First-principles data

## LiScC (space group F-43m), +2% uniaxial strain along [111]
DFT (PBEsol) results
volume: 12.3 Å³/atom

## La2Pd2O5 (space group P42/m)
HSE06+BSE results
remark: doubtful
binding energy of the lowest direct exciton: 0.781 eV
energy of the lowest bright exciton: 2.618 eV

## Mg2AgAlS4 (space group I-42m)
PET-OMAD-S (machine-learned potential) results
formation energy: -1.10 eV/atom

## Zn3PdNi2Sc6 (space group Cmmm)
r2SCAN meta-GGA results
density of states within about 0.4 eV of the Fermi level: 0.637 states/eV per atom
highest zone-centre vibration of the computed cell: 255.4 cm⁻¹
energy of mixing from Sc2NiZn and Sc2PdZn in the P4/mmm structure: 6.620 meV/atom

## Hf5Ta2 (space group I4/mmm)
DFT (PBEsol) results
volume: 20.5 Å³/atom

## TiTa2Ru5Al2 (space group P4/mmm)
r²SCAN+SOC results
volume: 14.6 Å³/atom

## CoZrGe (space group P4/nmm)
r2SCAN meta-GGA results
lowest optical phonon at the zone centre (negative if imaginary): 121.4 cm⁻¹

## SnCd4S5 (space group I4/mmm), under 2 GPa
SCAN results
density of states within about 0.2 eV of the Fermi level: 0.085 states/eV per atom

## Al2CuRu (space group P6_3mc)
DFT-LDA results
volume: 13.9 Å³/atom

## AlSiCN (space group P3m1), -2.4% (0001) biaxial strain
vdW-DF-cx results
energy relative to the unstrained cell: 20.57 meV/atom
mean in-plane stress, positive in tension: -13.54 GPa

## NiCoIrTa (space group I-4m2), keeping the TaIrPtNi lattice
DFT-LDA results
calculated band gap: 0.00 eV

## Ni2W (space group P6/mmm)
EAM (force field) results
volume: 13.0 Å³/atom